Simulation summary

crystal  symmetry  functional  result
Sc4FeSb  C2/c  r2SCAN meta-GGA  free-carrier plasma frequency 1.47 eV; RMS Fermi velocity 1.86 ×10⁵ m/s; interconnect figure of merit ρλ 45.0 ×10⁻¹⁶ Ω m²; plasma frequency along the direction where it is lowest 1.16 eV; largest principal value of ωp 1.81 eV; ρ × λ (best axis) 31.9 ×10⁻¹⁶ Ω m²
orthorhombic CoPt2  Immm  r2SCAN meta-GGA  Fermi-level density of states 0.66 per eV per atom
B2 MgAu  -  r2SCAN meta-GGA  Im ε_inter at ħω = 0.5 eV 12; Im ε_inter at ħω = 0.75 eV 15; Im ε_inter at ħω = 1 eV 17; Im ε_inter at ħω = 1.25 eV 23; Im ε_inter at ħω = 1.5 eV 34; Im ε_inter at ħω = 2 eV 12
K3Eu(PO4)2  P21/m  r2SCAN meta-GGA  VB effective density of states at room temperature 8.8e+20 cm^-3; separation of the two highest valence bands in the VBM spin channel 0.00 eV; energy distance to the opposite-spin VBM 0.07 eV